Computed values

We ran dielectric-dependent range-separated hybrid r2SCAN on Re on Mo's site in free-standing monolayer MoS2 (2H) under 2% biaxial tension and found that its equilibrium charge state at midgap is 1 e, its most positive stable charge state is 1 e and its most negative thermodynamically stable charge is 0.00 e.
When substitutional Cl on one Se site with an adjacent Se vacancy on the opposite side of free-standing monolayer 2H-WSe2 is calculated with dielectric-dependent range-separated hybrid r2SCAN, the equilibrium charge state at midgap is 0.00 e, the most positive stable charge state is 1 e and the most negative thermodynamically stable charge is -1 e.